Calculated properties

Calculations on a nickel-on-copper substitution (site 2 of 2) in kesterite CZGeS (12.5% Ni substitution) with DFT-HSE06 yield a lattice constant a of 5.376 Å, a lattice constant c of 10.48 Å, a mean distance from the doped site to its 4 nearest neighbours of 2.315 Å and a change in volume per atom of -0.014 %.